[r2SCAN with a full core hole] non-crystalline InGaZnO4, O atom (neighbours Ga at 1.80 Å (which has 4 O), Zn at 1.90 Å (4 O), Zn at 1.95 Å (4 O)), pristine structure from quench run 2, 1 eV line broadening, absolute energy scale set by the measured peak of ZnO (remark: not checked against measurements; a learned potential made the glass): cross-section at the top of the only O K-edge NEXAFS peak = 1.19 Mb
[r2SCAN with a full core hole] amorphous In-Zn oxide (In:Zn = 1:3), O atom (neighbours Zn at 1.97 Å (which has 4 O), Zn at 1.99 Å (4 O), Zn at 2.01 Å (5 O), Zn at 2.02 Å (4 O)), defect-free, quenched sample 3, 1 eV broadening, energy scale calibrated to ZnO's measured peak (remark: not checked against measurements; a learned potential made the glass): oxygen K-edge photoabsorption cross section at peak 1 of 4 = 0.90 Mb, O K-edge XANES peak height (absolute cross section, 2nd of 4 peaks) = 0.98 Mb, absolute height of the 3rd of 4 oxygen K-edge absorption peaks = 0.57 Mb, O K-edge absorption cross section at the 4th of 4 peaks = 0.39 Mb
[r2SCAN with half a core hole] a-In–Ga–Zn–O with cation ratio In:Ga:Zn = 1:2:1, O atom (neighbours Ga at 2.00 Å (which has 5 O), Zn at 2.09 Å (4 O), Ga at 2.10 Å (5 O), In at 2.10 Å (5 O)), pristine structure from quench run 1, 1 eV line broadening, absolute energy scale set by the measured peak of ZnO (remark: not checked against measurements; a learned potential made the glass): oxygen K-edge photoabsorption cross section at peak 1 of 2 = 1.11 Mb, O K-edge XANES peak height (absolute cross section, 2nd of 2 peaks) = 1.13 Mb
[LAK with a full core hole on r2SCAN geometries] amorphous In-Ga-Zn oxide (In:Ga:Zn = 4:2:3), O atom (of a hydroxyl; neighbours Zn at 2.02 Å (which has 4 O), In at 2.21 Å (6 O), Zn at 2.26 Å (5 O); H at 0.970 Å; 0.97 Å from the defect) at interstitial H (charge +1; as a hydroxyl; nearest metals Zn at 2.5 Å, Zn at 2.7 Å, Zn at 2.8 Å, In at 2.9 Å and Ga at 3.6 Å), 1 eV broadening, energy scale calibrated to ZnO's measured peak (remark: not checked against measurements; a learned potential made the glass): oxygen K-edge photoabsorption cross section at peak 1 of 3 = 1.31 Mb, O K-edge XANES peak height (absolute cross section, 2nd of 3 peaks) = 0.52 Mb, absolute height of the 3rd of 3 oxygen K-edge absorption peaks = 0.49 Mb
[r2SCAN with half a core hole] a-In–Ga–Zn–O with cation ratio In:Ga:Zn = 2:1:1, O atom (neighbours Zn at 2.00 Å (which has 5 O), Zn at 2.03 Å (4 O), In at 2.11 Å (5 O), In at 2.19 Å (5 O)), pristine structure from quench run 4, 1 eV line broadening, absolute energy scale set by the measured peak of ZnO (remark: not checked against measurements; a learned potential made the glass): oxygen K-edge photoabsorption cross section at peak 1 of 5 = 0.88 Mb, O K-edge XANES peak height (absolute cross section, 2nd of 5 peaks) = 0.84 Mb, absolute height of the 3rd of 5 oxygen K-edge absorption peaks = 0.87 Mb, O K-edge absorption cross section at the 4th of 5 peaks = 0.87 Mb, O K-edge absorption cross section at the 5th of 5 peaks = 0.58 Mb
[r2SCAN with a full core hole] a-In–Ga–Zn–O with cation ratio In:Ga:Zn = 1:3:2, O atom (neighbours Ga at 1.82 Å (which has 4 O), Ga at 1.83 Å (4 O), Zn at 2.06 Å (4 O); 3.9 Å from the defect) at an O vacancy (charge 0; the missing O was bonded to 1 In, 1 Ga and 1 Zn; nearest metals Zn at 1.7 Å, In at 2.0 Å, Ga at 2.6 Å, Zn at 3.2 Å and Ga at 3.6 Å), broadening of 1 eV, energy axis shifted so the ZnO peak matches experiment (remark: not checked against measurements; a learned potential made the glass): oxygen K-edge photoabsorption cross section at peak 1 of 3 = 1.01 Mb, O K-edge XANES peak height (absolute cross section, 2nd of 3 peaks) = 1.09 Mb, absolute height of the 3rd of 3 oxygen K-edge absorption peaks = 0.52 Mb
[r2SCAN with a full core hole] a-In–Ga–Zn–O with cation ratio In:Ga:Zn = 2:1:2, O atom (neighbours In at 2.09 Å (which has 5 O), In at 2.12 Å (4 O), In at 2.23 Å (6 O), In at 2.47 Å (7 O); 2.52 Å from the defect) at an O vacancy (charge 0; the missing O was bonded to 3 In; nearest metals In at 1.8 Å, In at 1.9 Å, In at 2.5 Å, In at 3.2 Å and Zn at 3.5 Å), broadening of 1 eV, energy axis shifted so the ZnO peak matches experiment (remark: not checked against measurements; a learned potential made the glass): oxygen K-edge photoabsorption cross section at peak 1 of 3 = 1.01 Mb, O K-edge XANES peak height (absolute cross section, 2nd of 3 peaks) = 0.64 Mb, absolute height of the 3rd of 3 oxygen K-edge absorption peaks = 0.38 Mb
[LAK with a full core hole on r2SCAN geometries] a-In–Ga–Zn–O with cation ratio In:Ga:Zn = 4:1:1, O atom (neighbours Zn at 2.00 Å (which has 4 O), In at 2.11 Å (5 O), In at 2.36 Å (5 O), In at 2.41 Å (5 O)), pristine structure from quench run 3, 1 eV line broadening, absolute energy scale set by the measured peak of ZnO (remark: not checked against measurements; a learned potential made the glass): oxygen K-edge photoabsorption cross section at peak 1 of 2 = 1.26 Mb, O K-edge XANES peak height (absolute cross section, 2nd of 2 peaks) = 0.71 Mb
[LAK with a full core hole on r2SCAN geometries] amorphous In2O3, O atom (neighbours In at 2.11 Å (which has 5 O), In at 2.13 Å (6 O), In at 2.16 Å (6 O), In at 2.44 Å (5 O)), defect-free, quenched sample 4, 1 eV broadening, energy scale calibrated to ZnO's measured peak (remark: not checked against measurements; a learned potential made the glass): oxygen K-edge photoabsorption cross section at peak 1 of 2 = 1.32 Mb, O K-edge XANES peak height (absolute cross section, 2nd of 2 peaks) = 0.66 Mb
[LAK with a full core hole on r2SCAN geometries] amorphous In-Ga-Zn oxide (In:Ga:Zn = 3:1:1), O atom (of a hydroxyl; neighbours In at 2.12 Å (which has 5 O), In at 2.31 Å (6 O); H at 0.979 Å; 0.98 Å from the defect) at interstitial H (charge +1; as a hydroxyl; nearest metals In at 2.5 Å, Ga at 2.6 Å, In at 2.7 Å, In at 2.7 Å and In at 2.8 Å), 1 eV broadening, energy scale calibrated to ZnO's measured peak (remark: not checked against measurements; a learned potential made the glass): oxygen K-edge photoabsorption cross section at peak 1 of 3 = 0.98 Mb, O K-edge XANES peak height (absolute cross section, 2nd of 3 peaks) = 1.03 Mb, absolute height of the 3rd of 3 oxygen K-edge absorption peaks = 0.40 Mb
[r2SCAN with a full core hole] a-In–Ga–Zn–O with cation ratio In:Ga:Zn = 5:1:3, O atom (neighbours Ga at 1.84 Å (which has 4 O), In at 2.09 Å (5 O), In at 2.14 Å (6 O)), pristine structure from quench run 2, 1 eV line broadening, absolute energy scale set by the measured peak of ZnO (remark: not checked against measurements; a learned potential made the glass): oxygen K-edge photoabsorption cross section at peak 1 of 3 = 1.15 Mb, O K-edge XANES peak height (absolute cross section, 2nd of 3 peaks) = 0.95 Mb, absolute height of the 3rd of 3 oxygen K-edge absorption peaks = 0.63 Mb
[r2SCAN with a full core hole] a-In–Ga–Zn–O with cation ratio In:Ga:Zn = 1:3:6, mean spectrum of 8 random O atoms, pristine structure from quench run 1, 1 eV line broadening, absolute energy scale set by the measured peak of ZnO (remark: not checked against measurements; a learned potential made the glass): oxygen K-edge photoabsorption cross section at peak 1 of 2 = 0.92 Mb, O K-edge XANES peak height (absolute cross section, 2nd of 2 peaks) = 0.88 Mb